DFT results

crystal  space group  system  method  remark  formation energy [eV/atom]
LiRuIn₂  Fm3̄m  -  MS2  -  -0.20
MoPdGe  P4/nmm  -  PW91  -  -0.08
ZnSnGe₂O₇  C2  -  MACE-MPA-0 (machine-learned potential)  -  -1.75
CdZn₄Te₅  R3m  -  PBEsol  -  -0.38
In₂Ga₃Sb₂As₃  Imm2  -  vdW-DF-cx  doubtful: it includes the strain energy of another functional's geometry  -0.16
Pb2FeNbO6  P4/mmm  -  RPBE  doubtful  -1.52
Fe₂Co₃  I4/mmm  -  PBE  -  0.03
Bi₄N₃F₃  C2/m  -  SevenNet-0 (machine-learned potential)  -  -0.62
MgMnSeTe  Pmm2  -  WC  doubtful: it includes the strain energy of another functional's geometry  -0.56
KLaSn₂O₆  P4/mmm  -  LDA  doubtful: it includes the strain energy of another functional's geometry  -2.48
MgSnO₂  P4/nmm  -  PBE+D3(BJ)  -  -1.89
AuP₂SbSe₆  C2  -  r2SCAN+rVV10  doubtful: it includes the strain energy of another functional's geometry  -0.10
SrCuN  P6₃/mmc  -  PBE  -  -0.06
LiBiF₄  R3̄m  -  LDA  -  -2.67
Hf₃ZrC₃P  Pmmm  -  rSCAN  doubtful: it includes the strain energy of another functional's geometry  -1.10
LiMnPO₄  I4̄  -  PBEsol  -  -2.15
CdIn₂Te₄  Ama2  -  PBE  -  -0.37
BaPtGe  P2₁3  -  PBE  doubtful: it includes the strain energy of another functional's geometry  -0.88
GeSb2Se4  -  sheet  SevenNet-0 (machine-learned potential)  doubtful: it includes the strain energy of another functional's geometry  -0.25
CuSrLaTeO₆  F4̄3m  -  SevenNet-0 (machine-learned potential)  -  -1.94
Pb₅S₂SeTe₂  I4mm  -  PBE  -  -0.45
SnSiO4  F-43m  -  PBEsol  -  -2.02
AuIn₃  Immm  -  MACE-MPA-0 (machine-learned potential)  -  -0.07
wurtzite MnN  -  -  PBE  doubtful: it includes the strain energy of another functional's geometry  -0.26
Nb₂WCN₂  I4mm  -  SevenNet-l3i5 (machine-learned potential)  -  -0.51
Li₂Mg₃F₈  R3̄m  -  LDA  doubtful: it includes the strain energy of another functional's geometry  -3.48
CdSn₃S₄  R3̄m  -  PET-MAD-S 1.6 (machine-learned potential)  -  -0.50
Mg₃ZnSe₄  P6̄m2  -  SCAN  doubtful: it includes the strain energy of another functional's geometry  -1.17
BaSn₂S₃  Cmcm  -  PBEsol  -  -0.60
Y₅Ni₂Bi  I4/mcm  -  PBE  -  -0.47
GeSiN₂O  P1  ordered P1 structure with 62% unlike-atom pairs  LDA  -  -1.40
K2AgFeF6  I4/mmm  -  PBE+U  -  -2.58